First-principles data

We ran r²SCAN on HSE06 geometries on the vacancy–arsenic complex (VO–AsSi) in α-quartz SiO2 (P3221) (charge 0, spin 1/2, about C1 symmetry, nucleus: Si with 3 O at 1.62 to 1.63 Å, with the most spin) (remark: the isotropic part lacks core polarization) and found that its isotropic ²⁹Si hyperfine coupling a is -1019 MHz and its axial ²⁹Si hyperfine coupling b (A∥ = a + 2b) is -48.5 MHz. We ran HSE06 on r²SCAN geometries on a Zn atom (bonded to 3 O; 2.61 Å from the defect) at interstitial H (charge -1; as a hydroxyl; nearest metals Zn at 2.6 Å, In at 2.8 Å, Ga at 2.9 Å, Ga at 2.9 Å and In at 3.1 Å) in low-density amorphous InGaZnO4 (5.53 g/cm³) (remark: such values missed their lab check; a learned potential made the glass; it may ionize in a larger cell; metals trap two of the electrons, and in HSE06 such forms are almost never as stable as charge +1) and found that its quadrupole coupling C_Q of ⁶⁷Zn is 25.4 MHz.